LDA run on V3Cu2 in I4/mmm, no. 139, under 9 GPa finished: electronic DOS in a window of about ±0.2 eV centered on the Fermi energy = 0.685 states/eV per atom
r2SCAN run on PbHfSe3 in P-1, no. 2 finished: E_form = -1.07 eV/atom
PBEsol run on SrCaSb in I4/mmm, at 4 GPa finished: lowest q = 0 optical phonon frequency ν_opt (minus sign if imaginary) = 66.30 cm^-1
MS-B86bl run on CoSb2 in I4/mcm, no. 140 finished: volume = 18.9 A^3/atom
WC run on ZrAl2 in P6/mmm, no. 191, -4.5% strain along [1-100], no Poisson relaxation finished: electronic DOS in a window of about ±0.2 eV centered on the Fermi energy = 0.364 states/eV per atom, average band velocity magnitude at EF = 6.538 10⁵ m/s
HSE06 run on AuAsTe4 in C2/m, no. 12, -1.5% axial strain in the [100] direction finished: electronic DOS in a window of about ±0.2 eV centered on the Fermi energy = 0.448 states/eV per atom
PET-MAD-S 1.6 (machine-learned potential) run on Au2MgSiS4 in Pmn2_1, no. 31 finished: shear modulus (VRH average) = 13.08 GPa, isotropic Young's modulus in the Voigt–Reuss–Hill (VRH) scheme = 33.53 GPa, ν_VRH = 0.282, longitudinal wave velocity of the polycrystalline aggregate = 2.806 km/s, polycrystalline shear wave velocity = 1.546 km/s, elastic-constant Debye temperature TD = 183.7 K
r2SCAN run on ordered In0.2Al0.2Ga0.6P0.2As0.8 in Cm, no. 8 finished: calculated energy band gap = 1.13 eV
r2SCAN run on LaLuY2O6 in Pm, +0.5% uniaxial strain along [100] finished: εs = 20.4
r2SCAN run on YPdCdGe2 in I-4m2, no. 119 finished: electronic DOS in a window of about ±0.2 eV centered on the Fermi energy = 0.213 states/eV per atom
PBEsol run on Y2Pt2Cd in C2/m, no. 12 finished: electronic DOS in a window of about ±0.4 eV centered on the Fermi energy = 0.593 states/eV per atom, max. Γ phonon freq. (computed cell) = 196.1 cm^-1
HSE06 run on CdMgSe2 in P4/mmm finished: calculated lowest direct bandgap = 1.431 eV
r2SCAN run on HfTa3Nb2Au2 in I4mm, no. 107 finished: electronic DOS in a window of about ±0.4 eV centered on the Fermi energy = 0.818 states/eV per atom, max. Γ phonon freq. (computed cell) = 228.0 cm^-1, alloy formation enthalpy from the P4/mmm parent compounds Ta2NbAu and Hf2NbAu = -4.131 meV atom⁻¹
WC run on Ta2Co3Cu in R-3m, no. 166, under +4.5% shear between [0001] and [1-100] finished: electronic DOS in a window of about ±0.2 eV centered on the Fermi energy = 1.071 states/eV per atom, energy difference ΔE with respect to the unstrained lattice = 8.299 meV atom⁻¹, τ_shear = 4.715 GPa
r2SCAN run on BaSr5SSe3Te2 in Cm, no. 8, -0.8% axial strain in the [100] direction finished: energy difference ΔE with respect to the unstrained lattice = 0.538 meV atom⁻¹, σ (uniaxial, tension positive) = -0.650 GPa
r2SCAN run on La2OCl in R-3m finished: phonon-limited in-plane resistivity ρab at 300 K = 47.14 uOhm cm, ρph(300 K) along c = 58.62 uOhm cm, electron-phonon coupling strength λ = 0.826, mean free path of electrons at 300 K = 2.795 nm